{"compound": "α-cristobalite SiO2(101) surface with 4.9 single silanols/nm²", "system": "etch step (*O)3Si(CH3) + HF(g) → (*O)3SiF + CH4(g) (HF replacing CH3), in-plane cell area of 1.63 nm²", "method": "r²SCAN+rVV10", "remark": "charges from the smooth valence density", "Bader charge of the reacting Si atom at the transition state [e]": 3.20, "Bader charge of the reacting C atom at the transition state [e]": -0.78, "Bader charge of the reacting F atom at the transition state [e]": -0.80, "Bader charge of the reacting H atom at the transition state [e]": 0.45}
{"compound": "Al3Sc", "space_group": "Pm-3m", "system": "L12 structure, in tension along [111], other stresses relaxed", "method": "r2SCAN", "transverse strain (perpendicular to the load and to [1-10], at 1% tensile strain) [%]": -0.1, "transverse strain (perpendicular to the load and to [1-10], at 2.5% tensile strain) [%]": -0.4, "transverse strain (perpendicular to the load and to [1-10], at 5% tensile strain) [%]": -0.7, "transverse strain (perpendicular to the load and to [1-10], at 7.5% tensile strain) [%]": -0.9, "transverse strain (perpendicular to the load and to [1-10], at 10% tensile strain) [%]": -1.1, "transverse strain (perpendicular to the load and to [1-10], at 12.5% tensile strain) [%]": -1.2}
{"compound": "LaIrSi-type PtBaAs", "system": "DFT-r2SCAN optimised crystal structure", "method": "PBEsol + Boltzmann transport with a constant mean free path", "remark": "not checked against measurements; without dispersion, so weakly bound layers or chains may lie too far apart", "transverse orbital magnetoresistance Δρ/ρ (averaged over three axes, with field times mean free path at 100 T nm) [%]": 3.0, "transverse orbital magnetoresistance Δρ/ρ (averaged over three axes, with field times mean free path at 1000 T nm) [%]": 160, "longitudinal orbital magnetoresistance Δρ/ρ (averaged over three axes, with field times mean free path at 100 T nm) [%]": 0.38, "longitudinal orbital magnetoresistance Δρ/ρ (averaged over three axes, with field times mean free path at 1000 T nm) [%]": 5.5}
{"compound": "gas-phase reaction Al(CH3)BrCl → Al(CH3)Cl + Br", "method": "rev-vdW-DF2//PBE0-D3(BJ)", "remark": "not checked against measurements", "reaction enthalpy at 298 K [kJ/mol]": 407.2}